Computed values

formula & space group & functional & result \\
\hline
Co2Rh9Zn & P4/mmm & r2SCAN meta-GGA & site-resolved magnetic moment (Co) 2.28 μB \\
braggite PdPt$_3$S$_4$ & - & r2SCAN meta-GGA & number of electrons in occupied 4d states per Pd atom 8.9; palladium 4d band centre (filled states only, valence band top at zero) -2.73 eV; number of electrons in occupied 5d states per Pt atom 8.7; platinum 5d band centre (filled states only, valence band top at zero) -2.95 eV; number of electrons in occupied 3p states per S atom 4.4; sulfur 3p band centre (filled states only, valence band top at zero) -4.65 eV \\